4H-SiC in P63mc, interstitial B, 4H polytype, charge +1, no free-carrier scattering, 1e20 defects/cm³, 300 K, relaxation-time approximation
functional: HSE06 (partly with r2SCAN force constants) + T-matrix and Boltzmann transport
remark: the same calculation in r2SCAN missed its lab check on dopants that give free carriers; the defect's scattering is probably a little low; from a small supercell, whose images affect the defect strongly
phonon frequency at 50% cumulative lattice thermal conductivity: 3.6 THz
phonon mean free path at 50% cumulative thermal conductivity: 1200 nm